Computed values

Formula & Space group & Theory & r2SCAN Eg w/o SOC [eV] \\
\hline
C9H4Ag2N2O3 & C2/c & r²SCAN & 1.76 \\
C12H12CdN4O5S & P-1 & r²SCAN & 3.04 \\